Cu2Au3Al2 [Immm, No. 71] / r²SCAN / mean net atomic charge of Cu from Bader analysis: -0.11 e / mean net atomic charge of Au from Bader analysis: -1.01 e / mean net atomic charge of Al from Bader analysis: 1.63 e
Sn5AsTe4 [I4/mmm] / r2SCAN+rVV10 / mean net atomic charge of Sn from Bader analysis: 0.68 e / mean net atomic charge of As from Bader analysis: -0.81 e / mean net atomic charge of Te from Bader analysis: -0.65 e
(NH4)2HgCl4·H2O [Pbam, No. 55] / r2SCAN+rVV10 / mean net atomic charge of N from Bader analysis: -1.16 e / mean net atomic charge of H from Bader analysis: 0.52 e / mean net atomic charge of Hg from Bader analysis: 0.91 e / mean net atomic charge of O from Bader analysis: -1.24 e / mean net atomic charge of Cl from Bader analysis: -0.63 e
Sc8P3Se4S [R-3m] / r²SCAN / mean net atomic charge of Sc from Bader analysis: 1.65 e / mean net atomic charge of P from Bader analysis: -1.97 e / mean net atomic charge of Se from Bader analysis: -1.43 e / mean net atomic charge of S from Bader analysis: -1.60 e
Mo2Rh5Pt [Amm2] / r²SCAN / mean net atomic charge of Mo from Bader analysis: 1.07 e / mean net atomic charge of Rh from Bader analysis: -0.29 e / mean net atomic charge of Pt from Bader analysis: -0.68 e
Ba6Zn2Ga [Fmmm, No. 69] / r2SCAN+rVV10 / mean net atomic charge of Ba from Bader analysis: 0.78 e / mean net atomic charge of Zn from Bader analysis: -1.47 e / mean net atomic charge of Ga from Bader analysis: -1.74 e
SrCaAgGe [F-43m, No. 216] / r²SCAN / mean net atomic charge of Sr from Bader analysis: 1.31 e / mean net atomic charge of Ca from Bader analysis: 1.36 e / mean net atomic charge of Ag from Bader analysis: -0.93 e / mean net atomic charge of Ge from Bader analysis: -1.73 e
Nb2MoRu5B2 [P4/mbm, No. 127] / r²SCAN / mean net atomic charge of Nb from Bader analysis: 1.33 e / mean net atomic charge of Mo from Bader analysis: 0.65 e / mean net atomic charge of Ru from Bader analysis: -0.56 e / mean net atomic charge of B from Bader analysis: -0.26 e
Nd3CuSiS7 [P6_3, No. 173] / r²SCAN / mean net atomic charge of Nd from Bader analysis: 1.98 e / mean net atomic charge of Cu from Bader analysis: 0.39 e / mean net atomic charge of Si from Bader analysis: 2.72 e / mean net atomic charge of S from Bader analysis: -1.29 e
Ti10Si3Sb3 [P-62m, No. 189] / r²SCAN / mean net atomic charge of Ti from Bader analysis: 1.06 e / mean net atomic charge of Si from Bader analysis: -1.85 e / mean net atomic charge of Sb from Bader analysis: -1.69 e
GaC4N2H4I3 [P-1, No. 2] / r2SCAN+rVV10 / mean net atomic charge of Ga from Bader analysis: 1.19 e / mean net atomic charge of C from Bader analysis: 0.56 e / mean net atomic charge of N from Bader analysis: -1.32 e / mean net atomic charge of H from Bader analysis: 0.12 e / mean net atomic charge of I from Bader analysis: -0.42 e
PtS6Cl2 [P-1] / r2SCAN+rVV10 / mean net atomic charge of Pt from Bader analysis: 0.51 e / mean net atomic charge of S from Bader analysis: 0.07 e / mean net atomic charge of Cl from Bader analysis: -0.46 e